Computed values

With PBEsol+U, we obtain for tetragonal Cs3MnO4 [I-42m, No. 121] a largest spin moment on one atom of 1.824 μB.